Crystal, Symmetry, Functional, Energy of formation [eV/atom]
KEuCl3, "R-3, #148", r²SCAN+rVV10, -2.57
BeFeCl5, "C2/c, #15", r²SCAN+U, -1.23